{"formula": "amorphous SiO2 bearing 4.1 OH groups per square nanometer", "case": "surface O atom (bonded to Si, and to Hf of the adsorbate; accepting an H bond from O; 0.6 Å below the adsorbate-free surface's top heavy atom; one of 2 alike) beside the adsorbed product of the step O-H* + O-Hf(C5H5)(NMe2)2* → (O)2Hf(C5H5)(NMe2)* + HNMe2 (earlier: HfCp(NMe2)3 binds at O-H and loses NMe2 as HNMe2), coverage 0.69 per nm²", "xc": "PBEsol ΔSCF on r2SCAN+rVV10 geometries", "remark": "its lab check passed, but had no case like this; one small patch, and a learned potential made the glass; the surface is metastable, as it has a lower form; the product may have lower forms", "core-level O 1s binding energy (from the vacuum level of the adsorbate-free surface, calibrated to one measured line) [eV]": 537.26, "core-level O 1s binding-energy shift (relative to the substrate's own line) [eV]": -0.91}